Simulation summary

| Crystal | System | Method | Calculated smallest direct gap [eV] |
|---|---|---|---|
| Te2Se | sheet | LDA | 1.073 |